{"compound": "reaction Ru(CH3)Cp(CO)2* → Ru(CH2)Cp(CO)2* + H* on Ru(0001) precovered with 6.3 CH3 per nm²", "system": "A = 1.59 nm²", "method": "harmonic transition-state theory on RPBE//rev-vdW-DF2", "remark": "the layer rearranges into a higher form than its reference, and a lower one may exist; the barrier may be too high, as the path starts above the reactants' lowest state; the search may have missed a lower arrangement of the layer; may be too fast, as any rise to the separated fragments isn't counted; the reactant is unbound in this method, so this means little", "log10 of the forward rate constant in s⁻¹ (200 °C)": 8.3, "log10 of the forward rate constant in s⁻¹ (300 °C)": 9.1, "log10 of the forward rate constant in s⁻¹ (400 °C)": 9.6}
{"compound": "PH(a) → H(a) + P(a) dissociation step on the Pt(111) facet", "method": "harmonic transition-state theory on RPBE//rev-vdW-DF2", "remark": "the saddle is mainly another motion than the bond's breaking", "log10 of the forward rate constant in s⁻¹ (200 °C)": 8.1, "log10 of the forward rate constant in s⁻¹ (300 °C)": 9.0, "log10 of the forward rate constant in s⁻¹ (400 °C)": 9.7, "log10 of the backward rate constant in s⁻¹ (300 °C, per site at unit coverages)": 4.3}
{"compound": "surface reaction C2H5(ads) + O(ads) → C2H4(ads) + OH(ads) on Ir(100)", "method": "harmonic transition-state theory on RPBE//rev-vdW-DF2", "remark": "a lower path, on which other bonds change too, may exist", "log10 of the forward rate constant in s⁻¹ (200 °C, per site at unit coverages)": 3.3, "log10 of the forward rate constant in s⁻¹ (300 °C, per site at unit coverages)": 4.7, "log10 of the forward rate constant in s⁻¹ (400 °C, per site at unit coverages)": 5.8, "log10 of the backward rate constant in s⁻¹ (300 °C, per site at unit coverages)": 1.4}
{"compound": "reaction AlH(Cp)* → Al(Cp)* + H* on Al-terminated D023-ZrAl3(110)", "method": "harmonic transition-state theory on rev-vdW-DF2", "remark": "this method missed its lab check on barriers", "log10 of the forward rate constant in s⁻¹ (200 °C)": 11.1, "log10 of the forward rate constant in s⁻¹ (300 °C)": 11.4, "log10 of the forward rate constant in s⁻¹ (400 °C)": 11.7, "log10 of the backward rate constant in s⁻¹ (300 °C, per site at unit coverages)": 11.7}
{"compound": "the reaction SiH2I2* → SiHI2* + H* on Si-terminated tetragonal WSi2(112) precovered with 5.6 I per nm²", "system": "1.24 nm² cell", "method": "harmonic transition-state theory on optB88-vdW//rev-vdW-DF2", "remark": "the same calculation in rev-vdW-DF2 missed its lab check on clean surfaces' barriers; the surface itself rearranges; the layer has a lower arrangement that the search missed; the barrier may be too high, as the path starts above the reactants' lowest state; the layer rearranges into a higher form than its reference, and a lower one may exist; may include a further rebuilding of the surface; a lower path, on which other bonds change too, may exist", "log10 of the forward rate constant in s⁻¹ (200 °C)": -12.7, "log10 of the forward rate constant in s⁻¹ (300 °C)": -8.3, "log10 of the forward rate constant in s⁻¹ (400 °C)": -5.2}
{"compound": "reaction Si2H6* → SiH3SiH2* + H* on Si-terminated CoSi2(111) precovered with 2.7 (Cp) per nm²", "system": "A = 1.49 nm²", "method": "harmonic transition-state theory on r²SCAN+rVV10//rev-vdW-DF2", "remark": "the same calculation in rev-vdW-DF2 missed its lab check on clean surfaces' barriers; the barrier may be far too high, as the path may not begin at the reactant's lowest pose; the layer rearranges into a higher form than its reference, and a lower one may exist; the search may have missed a lower arrangement of the layer; DFT didn't follow the whole path", "log10 of the forward rate constant in s⁻¹ (200 °C)": 0.6, "log10 of the forward rate constant in s⁻¹ (300 °C)": 2.6, "log10 of the forward rate constant in s⁻¹ (400 °C)": 4.0, "log10 of the reaction probability per collision from the gas (300 °C, if the layer doesn't block it)": -9.7}
{"compound": "reaction MoCp2* → Mo(cyclo[CCHCHCHCH])(Cp)* + H* on Si-terminated hexagonal MoSi2(10-11)", "method": "harmonic transition-state theory on rev-vdW-DF2", "remark": "this method missed its lab check on barriers; the surface itself rearranges; a lower path, on which other bonds change too, may exist; a much lower path may exist", "log10 of the forward rate constant in s⁻¹ (200 °C)": -1.1, "log10 of the forward rate constant in s⁻¹ (300 °C)": 1.7, "log10 of the forward rate constant in s⁻¹ (400 °C)": 3.6}
{"compound": "dissociation of adsorbed RhCl(CO)2 into adsorbed Rh(CO)2 and adsorbed Cl on the Si-terminated (011) surface of MnP-type RhSi (b < a < c setting) precovered with 20.2 Rh per nm²", "system": "A = 1.58 nm²", "method": "harmonic transition-state theory on r²SCAN+rVV10//rev-vdW-DF2", "remark": "the same calculation in rev-vdW-DF2 missed its lab check on clean surfaces' barriers; the surface itself rearranges; an adsorbed state may be short-lived; it may split as it lands; may be too fast, as any rise to the separated fragments isn't counted", "log10 of the forward rate constant in s⁻¹ (200 °C)": 11.8, "log10 of the forward rate constant in s⁻¹ (300 °C)": 11.8, "log10 of the forward rate constant in s⁻¹ (400 °C)": 11.8}
{"compound": "reaction Ti(CH3)Cl3* → Ti(CH2)Cl3* + H* on Al-terminated γ-TiAl(110) precovered with 8.8 H per nm²", "system": "A = 1.37 nm²", "method": "harmonic transition-state theory on rev-vdW-DF2", "remark": "this method missed its lab check on clean surfaces' barriers; may be too fast, as any rise to the separated fragments isn't counted", "log10 of the forward rate constant in s⁻¹ (200 °C)": 0.9, "log10 of the forward rate constant in s⁻¹ (300 °C)": 3.0, "log10 of the forward rate constant in s⁻¹ (400 °C)": 4.5, "log10 of the reaction probability per collision from the gas (300 °C, if the layer doesn't block it)": 0.0}
{"compound": "reaction Al(N(CH3)2)3* → Al(N(CH3)2)2* + N(CH3)2* on Al-terminated RuAl(100) precovered with 1.9 acac per nm²", "system": "1.61 nm² cell, acac: acetylacetonate", "method": "harmonic transition-state theory on RPBE//rev-vdW-DF2", "remark": "the barrier may be far too high, as the path may not begin at the reactant's lowest pose; the layer rearranges into a higher form than its reference, and a lower one may exist; may be too fast, as any rise to the separated fragments isn't counted; the reactant is unbound in this method, so this means little", "log10 of the forward rate constant in s⁻¹ (200 °C)": 9.2, "log10 of the forward rate constant in s⁻¹ (300 °C)": 10.0, "log10 of the forward rate constant in s⁻¹ (400 °C)": 10.6}
{"compound": "reaction HCl* → Cl* + H* on Al-terminated Al3Ta(110) precovered with 9.3 C per nm²", "system": "A = 1.4 nm²", "method": "harmonic transition-state theory on RPBE//rev-vdW-DF2", "remark": "the surface itself rearranges; an adsorbed state may be short-lived; the layer has a lower arrangement that the search missed; the barrier may be far too high, as the path may not begin at the reactant's lowest pose; the layer rearranges into a higher form than its reference, and a lower one may exist; the search may have missed a lower arrangement of the layer; may include a further rebuilding of the surface", "log10 of the forward rate constant in s⁻¹ (200 °C)": 7.3, "log10 of the forward rate constant in s⁻¹ (300 °C)": 8.2, "log10 of the forward rate constant in s⁻¹ (400 °C)": 8.8}
{"compound": "the reaction CH2CHCH(CH2)O* + O* → CH2CCH(CH2)O* + OH* on Rh(100)", "method": "harmonic transition-state theory on r²SCAN+rVV10//rev-vdW-DF2", "remark": "the same calculation in rev-vdW-DF2 missed its lab check on barriers", "log10 of the forward rate constant in s⁻¹ (200 °C, per site at unit coverages)": -0.5, "log10 of the forward rate constant in s⁻¹ (300 °C, per site at unit coverages)": 1.8, "log10 of the forward rate constant in s⁻¹ (400 °C, per site at unit coverages)": 3.4, "log10 of the backward rate constant in s⁻¹ (300 °C, per site at unit coverages)": 2.4}
{"compound": "surface step SiH3N(CH3)2(ads) → N(CH3)2(ads) + SiH3(ads) on Ni/Si-terminated NiSi(111) with a preadsorbed Cp coverage of 1.9 nm⁻²", "system": "A = 1.54 nm²", "method": "harmonic transition-state theory on RPBE//rev-vdW-DF2", "remark": "an adsorbed state may be short-lived; a lower path, on which other bonds change too, may exist; may be too fast, as any rise to the separated fragments isn't counted; the reactant is unbound in this method, so this means little", "log10 of the forward rate constant in s⁻¹ (200 °C)": 6.2, "log10 of the forward rate constant in s⁻¹ (300 °C)": 7.2, "log10 of the forward rate constant in s⁻¹ (400 °C)": 7.9}
{"compound": "reaction cyclo[C(CHCH2)CHCHCHCH]* → cyclo[C(CCH2)CHCHCHCH]* + H* on Ni-terminated δ-Ni2Si(100) (axes b < a < c) precovered with 15.3 Si per nm²", "system": "A = 1.05 nm²", "method": "harmonic transition-state theory on r²SCAN+rVV10//rev-vdW-DF2", "remark": "the same calculation in rev-vdW-DF2 missed its lab check on clean surfaces' barriers; the barrier may be too high, as the path starts above the reactants' lowest state", "log10 of the forward rate constant in s⁻¹ (200 °C)": -5.2, "log10 of the forward rate constant in s⁻¹ (300 °C)": -2.0, "log10 of the forward rate constant in s⁻¹ (400 °C)": 0.3}
{"compound": "the reaction Si(CH3)3* → Si(CH3)2* + CH3* on Al/Cu-terminated θ-CuAl2(101)", "method": "harmonic transition-state theory on r²SCAN+rVV10//rev-vdW-DF2", "remark": "the same calculation in rev-vdW-DF2 missed its lab check on barriers", "log10 of the forward rate constant in s⁻¹ (200 °C)": 7.4, "log10 of the forward rate constant in s⁻¹ (300 °C)": 8.4, "log10 of the forward rate constant in s⁻¹ (400 °C)": 9.0, "log10 of the backward rate constant in s⁻¹ (300 °C, per site at unit coverages)": 8.4}
{"compound": "reaction Si2Cl6* → SiCl2SiCl3* + Cl* on Si-terminated PtSi(011) (axes b < a < c) precovered with 3.8 PF3 per nm²", "system": "A = 1.58 nm²", "method": "harmonic transition-state theory on optB88-vdW//rev-vdW-DF2", "remark": "the same calculation in rev-vdW-DF2 missed its lab check on clean surfaces' barriers; the layer has a lower arrangement that the search missed; the surface itself rearranges; DFT didn't follow the whole path; may be too fast, as any rise to the separated fragments isn't counted", "log10 of the forward rate constant in s⁻¹ (200 °C)": 3.7, "log10 of the forward rate constant in s⁻¹ (300 °C)": 5.0, "log10 of the forward rate constant in s⁻¹ (400 °C)": 5.9, "log10 of the reaction probability per collision from the gas (300 °C, if the layer doesn't block it)": -6.2}